Computed values

We ran PET-OMAD-S+D3(BJ) (machine-learned potential) on InGaSeTe [Cm, no. 8] and found that its volume is 28 Å³/atom.

When rocksalt LiCl (+4.5% biaxial strain in the (110) plane, other dimensions held) is calculated with r²SCAN, the energy relative to the unstrained cell is 16.29 meV/atom and the mean in-plane stress, positive in tension is 3.130 GPa.

We ran MACE-MPA-0 (machine-learned potential) on Ge2CO6 [C2, no. 5] (on the lattice of Si2CO6) and found that its bulk modulus is 110 GPa.

When Hf2GaAl [Cmmm] is calculated with GGA-PBE, the longest distance from Ga to its first shell of neighbours is 3.014 Å.

When ScInN2 [C2/m, no. 12] is calculated with GGA-PBEsol, the density is 6.542 g/cm³, the mean distance to the nearest neighbour is 2.238 Å, the lattice constant a is 10.19 Å, the lattice constant b is 4.575 Å, the lattice constant c is 9.154 Å and the β of the conventional cell is 116.7 °.

When fcc Mo is calculated with spline MEAM (force field), the energy relative to the bcc structure is 391.5 meV/atom.

We ran GGA-PBEsol on MgZn5STe5 [P3m1] and found that its elastic constant C13 is 29.64 GPa, its elastic constant C33 is 98.59 GPa, its elastic constant C44 is 15.41 GPa, its Poisson's ratio (Hill average) is 0.322, its longitudinal speed of sound in a polycrystal is 3.828 km/s and its transverse speed of sound in a polycrystal is 1.962 km/s.

When TiMoS4 [P-6m2] is calculated with PBE+D3(BJ), the elastic constant C44 is 11.80 GPa and the Poisson's ratio (Hill average) is 0.264.